Calculated properties

Formula & Symmetry & Method & E$_{form}$ [eV atom⁻¹] & measured \\
\hline
RuTa$_{3}$ & P4/mmm, #123 & r2SCAN meta-GGA & -0.31 & - \\
AlLiP$_{2}$S$_{6}$ & R3, #146 & HSE06+D3 & -0.79 & - \\
Li2CuAgH4 & I-42m & HSE06 hybrid DFT & -0.17 & - \\
zinc-blende MgTe & - & r²SCAN+rVV10 & -1.03 & MgTe (phase not stated): formation enthalpy -50 kcal/mol (298 K) \\
rutile-type ZrO$_{2}$ & - & r2SCAN meta-GGA & -3.69 & ZrO2 (baddeleyite, P21/c): formation enthalpy -258.2 kcal/mol, or -3.732 eV/atom \\
Sn$_{2}$ZnCl$_{6}$ & P1, #1 & r2SCAN meta-GGA & -1.18 & - \\
Ge2ON2 & Amm2 & r2SCAN meta-GGA & -0.61 & - \\
SnZrO$_{4}$ & Pmn2$_{1}$, #31 & r2SCAN meta-GGA & -2.77 & - \\
Ga$_{4}$Zn$_{3}$N$_{6}$ & Pnnm, #58 & r2SCAN meta-GGA & -0.36 & - \\
W$_{2}$ScC$_{3}$ & P6$_{3}$/mcm, #193 & r2SCAN meta-GGA & -0.38 & - \\
Ni$_{2}$Sc$_{2}$GeTe & I$\bar{4}$2d, #122 & r2SCAN meta-GGA & -0.90 & - \\
Ga$_{8}$CuSc$_{2}$ & P4/mmm, #123 & r2SCAN meta-GGA & -0.38 & - \\
AlCsSeS & P2$_{1}$/c, #14 & r2SCAN meta-GGA & -1.47 & - \\
Ir$_{6}$NbLi & P$\bar{6}$m2, #187 & r2SCAN meta-GGA & -0.31 & - \\
Sc$_{4}$As$_{3}$Se & Pm$\bar{3}$m, #221 & r2SCAN meta-GGA & -1.69 & - \\
Mg$_{10}$Sc$_{3}$N$_{2}$ & R$\bar{3}$m, #166 & r2SCAN meta-GGA & -0.59 & - \\